Calculated properties

LAK on r²SCAN geometries run on amorphous In-Zn oxide (In:Zn = 1:3), O atom (bonded to 2 In and 2 Zn; 3.47 Å from the defect) at an O vacancy (charge 0; the missing O was bonded to 2 In and 2 Zn; nearest metals Zn at 1.6 Å, Zn at 1.8 Å, In at 1.9 Å, In at 2.8 Å and Zn at 2.9 Å) (remark: such values missed their lab check; a learned potential made the glass; the sign means little, as η is near 1) finished: ¹⁷O quadrupole coupling C_Q (eQV_zz/h) = -1.87 MHz
HSE run on polar orthorhombic hafnia in #29, titanium incorporated on the hafnium sublattice, net spin 1 μB at charge -1 and 2 μB at charge -2 finished: charge-state transition level (-1/-2) referenced to the VBM = 5.21 eV, charge-state transition level (-1/-2) under the CBM = 0.88 eV
r²SCAN run on amorphous In-Ga mixed oxide with a molar In-to-Ga ratio of 3:1, H atom (of a hydroxyl; nearest O at 0.977 and 2.23 Å; its O has In at 2.20 Å (which has 6 O), In at 2.27 Å (6 O), In at 2.37 Å (5 O)) at interstitial H (charge +1; as a hydroxyl; nearest metals In at 2.5 Å, In at 2.7 Å, In at 2.7 Å, In at 2.9 Å and In at 3.2 Å) (remark: such values missed their lab check, which had only other elements; a learned potential made the glass) finished: C_Q (e²qQ/h) of ²H = 0.263 MHz, ηQ = 0.05
HISS run on a Si dangling bond (backed by three Si) near the interface of Al2O3 on Si(001), 0.9 Å into the Si from interface 1, the upper (001) face of Si against Al2O3, total charge 0, reaction: Si• + H2 → Si-H + H (remark: one path at one site in one model; the bonds that change differ from those named; the released atom ends up bonded, not free; the same calculation in HSE06 missed its lab check) finished: initial-state energy, EIS, with the lone neutral dangling bond and H2 in the gas phase as the energy zero = 0.34 eV, ETS − E(DB⁰) − E(H2, gas) = 1.39 eV, final-state energy relative to the isolated neutral dangling bond and gas-phase H2 = -0.32 eV, reaction energy ΔEr with non-interacting reactants and non-interacting products = 1.28 eV
r²SCAN+rVV10 run on shorted FeCAP made of (001)-oriented Pca21 Hf0.5Zr0.5O2 and (100)-oriented, oxygen-terminated RuO2 electrodes, 8 cation planes thick, ordered alloy, rutile RuO2 strained to fit the film, abrupt single-domain model, polarization counted from cubic fluorite, polarized from bottom to top, with one O vacancy in the outermost layer at the top interface, one per 79 Å², neutral cell, planes counted from the interface that the polarization points away from (remark: not checked against measurements; the film became distorted at an interface) finished: Bader charge averaged over the cations in cation plane 7 = 2.66 e, Bader charge averaged over the cations in cation plane 8 = 2.61 e
r²SCAN+rVV10//rev-vdW-DF2 run on the reaction CH2CHC* → CHCHC* + H* on Si-terminated NiSi2(111) (remark: the same calculation in rev-vdW-DF2 missed its lab check) finished: activation energy from the adsorbed reactant = 1.65 eV
transition-state theory on r²SCAN+rVV10 run on SiOCH, modeled as methylated amorphous SiO2 with 2.8 Si-CH3 and 1.4 OH per nm², CF3COOH adsorbed, 1.45 nm² cell, gas at 10 Pa (remark: not checked against measurements; one patch of a glass that a learned potential made; the slab may have a lower form) finished: log10 θeq of the intact molecule at 250 °C, neglecting reactions = -6.1
r²SCAN run on low-density a-InGaZnO4 (ρ = 5.53 g/cm³), In atom (neighbours O at 2.08, 2.09, 2.23, 2.23 and 2.25 Å; nearest metal Zn at 3.08 Å; 2.18 Å from the defect) at an O vacancy (charge +1; the missing O was bonded to 1 In and 2 Ga; nearest metals Ga at 1.7 Å, In at 2.2 Å, Ga at 2.5 Å, Zn at 3.0 Å and Ga at 3.5 Å) (remark: a learned potential made the glass; it may ionize in a larger cell; this form is never the stable one in HSE06) finished: local s spin magnetization inside the PAW sphere = 0.021 electrons, p-projected spin density integrated over the atomic PAW sphere = 0.017 electrons, d-orbital spin population in the atom's PAW sphere = 0.009 electrons
r²SCAN+rVV10 run on layered hexagonal (held flat) Al0.67Sc0.33N with La on 16.7% of the cation sites, clamped to the wurtzite phase's (0001) plane at -1% biaxial strain, one quasi-random Al24Sc16La8N48 cell (remark: not checked against measurements) finished: a lattice parameter = 3.383 angstrom, c lattice parameter = 4.919 angstrom
r²SCAN run on amorphous mixed oxide of indium, gallium and zinc in the atomic proportions 4:2:3, O atom (bonded to 2 In and 2 Zn; 3.50 Å from the defect) at interstitial H (charge -1; as a hydroxyl; nearest metals Zn at 2.3 Å, Ga at 2.5 Å, Zn at 2.6 Å, In at 2.8 Å and Zn at 2.9 Å) (remark: not checked against measurements; a learned potential made the glass; it may ionize in a larger cell; metals trap two of the electrons, and in HSE06 such forms are almost never as stable as charge +1; includes a lasting rearrangement of the glass; without the cell's charged background, about 0.2 eV higher per unit of positive charge; with the core hole its sign may differ) finished: O 1s XPS binding energy shift (initial-state approximation) referenced to the mean of all O sites in the defect-free film = -0.12 eV, initial-state O 1s core-level binding energy shift relative to the same atom in the defect-free structure = -0.43 eV
rev-vdW-DF2 run on the reaction CCCC* → 2 C2* on Ru(0001) (remark: the barrier may be too low, as DFT didn't follow the whole path) finished: carbon–carbon distance in the transition structure (bond being broken) = 2.04 angstrom, imaginary frequency of the transition state (magnitude, rigid slab) = 303 cm^-1, net Bader charge on the adsorbate in the activated complex = -1.63 e, zero-point energy correction to the forward activation energy = -0.05 eV
DFT-LDA run on beryllium- and tin-codoped wurtzite GaN, with 16.7% and 16.7% of cation sites occupied, respectively, stress-free, one quasi-random Ga32Be8Sn8N48 cell, lowest unconstrained path found for polarization reversal in 48 formula units (remark: not checked against measurements) finished: switching barrier Eb = 101.9 meV per formula unit
scalar-relativistic r²SCAN run on isolated neutral Ni–Mo diatomic system, lowest electronic state found finished: highest occupied one-electron energy level at an internuclear separation of 2 Å = -4.01 eV, highest occupied one-electron energy level at an internuclear separation of 2.2 Å = -3.79 eV
optB88-vdW on rev-vdW-DF2 geometries run on bare Cu(111), ordered monolayer of the alkyne C6H10 (R-C≡CH → RCC* + ½ H2, R = butyl), 4.55 molecules per nm², 1 per cell (remark: not checked against measurements) finished: monolayer formation energy per molecule from the uncoated substrate and the vapor (negative values favorable) = -1.02 eV
RPBE run on Au at the Cu(111)/β-Si3N4(0001) coincidence interface, one solute atom per 0.50 nm², matched at 9:1 surface cells, rotated by 0°, Si3N4 strained by -0.3% and -0.3% (remark: the same calculation in r2SCAN missed its lab check; an idealized interface, with no sites tried inside the Si3N4; the conductor would break within itself first; the fracture surfaces are metastable; includes a transfer of charge that parted faces wouldn't have) finished: change in ideal work of separation per segregant atom, Rice-Wang thermodynamic model, segregant on the Si3N4 fracture surface (negative if embrittling) = 0.82 eV
r²SCAN with semicore states run on am-Ga2O3, Ga atom (bonded to 4 O at 1.87 to 1.91 Å), defect-free, quenched sample 4 (remark: such values missed their lab check; a learned potential made the glass) finished: ⁷¹Ga quadrupole coupling constant (C_Q) = -19.9 MHz
CCSD(T)//ωB97X-D3(BJ) run on Cl-atom loss on electron ionization of gaseous BCl3(AsH3) (products: BCl2(AsH3)⁺ + Cl + 2 e⁻) (remark: not checked against measurements) finished: Eth (thermochemical, 0 K) = 10.55 eV
rev-vdW-DF2 run on Al(CH3CH(CH2)CH3)F2(ads) on CoAl(110) terminated by a mixed Al/Co layer finished: longest Al-F bond length in the adsorbate = 1.83 angstrom
RPBE//rev-vdW-DF2 run on the reaction Al(C2H5)2Br* → Al(C2H5)2* + Br* on Al-terminated γ-TiAl(110) (remark: a reactant or product has no intact minimum; further bonds break past the saddle) finished: activation energy from the adsorbed reactant = 0.16 eV, energy of the activated complex relative to the reactant in the gas phase = -0.30 eV
r²SCAN run on amorphous mixed oxide of indium, gallium and zinc in the atomic proportions 10:1:1, In atom (bonded to 4 O; 3.94 Å from the defect) at an O vacancy (charge +2; the missing O was bonded to 3 In and 1 Zn; nearest metals Zn at 2.1 Å, In at 2.2 Å, In at 2.3 Å, In at 2.3 Å and Ga at 3.4 Å) (remark: such values missed their lab check, which had only other elements; a learned potential made the glass) finished: quadrupole coupling constant C_Q of ¹¹⁵In = -305 MHz, ηQ = 0.80
GGA-PBEsol run on bare silicon (001) surface with a 2×1 reconstruction, band of the Si-Si stretch of SiH3 bonded to Si (mixed with the motion of the slab's own bonds; one mode per cell) at the reacting site after the step SiH4(g) → SiH3* + H* (at the two atoms of one dimer (bare Si and bare Si)), 2.4 nm² cell (remark: not checked against measurements; the product may have lower forms) finished: absolute IR intensity A per cell (E-field perpendicular to the surface) = 0.2 km/mol
r²SCAN run on polar orthorhombic (Pca21) Hf0.5Zr0.5O2 with Ca on 3.12% of the cation sites and compensating vacancies on 1.56% of the O sites, (111) film at -1% biaxial strain, one quasi-random Zr16Hf15CaO63 cell (remark: not checked against measurements) finished: a lattice parameter = 5.244 angstrom, lattice parameter b = 5.042 angstrom, c lattice parameter = 5.083 angstrom
RPBE//rev-vdW-DF2 run on the reaction Rh(EtCp)(cod)* → Rh(cod)* + (EtCp)* on Rh(111), cod: 1,5-cyclooctadiene (remark: the path may rise further; only an estimate, as no saddle converged; the reactant is unbound in this method, so this means little) finished: activation energy from the adsorbed reactant = 0.75 eV
LAK on r²SCAN geometries run on amorphous In-Ga-Zn oxide (In:Ga:Zn = 1:3:6), O atom (bonded to 3 Zn; 2.97 Å from the defect) at an O vacancy holding one H (charge -1; as H on metal; the missing O was bonded to 2 Ga and 2 Zn; nearest metals Ga at 1.3 Å, Zn at 1.8 Å, Zn at 2.0 Å, Zn at 3.1 Å and Ga at 3.6 Å) (remark: such values missed their lab check; a learned potential made the glass; metals trap two of the electrons, and in HSE06 such forms are almost never as stable as charge +1; includes a lasting rearrangement of the glass) finished: ¹⁷O quadrupole coupling C_Q (eQV_zz/h) = 3.93 MHz